Computed values

Crystal, Symmetry, System, Functional, Remark, Result
HgZn3S3Se, R3m, "(11-20) surface, 9.8 Å film", BEEF-vdW, -, electron affinity χ 4.50 eV
orthorhombic Sn2Cu2La3(100), "Immm, orthorhombic", thickness t = 8.8 Å, r2SCAN+D3(BJ)-ATM, doubtful: it includes the strain energy of another functional's geometry, E_surf 1.20 J/m2
tetragonal Co2CaSiP, "I4mm, tetragonal", "neutral cobalt-on-silicon antisite (Co_Si), pure-element reservoirs, 25-atom supercell", DFT (PBEsol), -, E_f 2.22 eV
rhombohedral ordered Cd0.4Hg0.2Zn0.4Se(11-20), "R3m, rhombohedral", thickness t = 6.3 Å, DFT-LDA, -, ionization energy 5.70 eV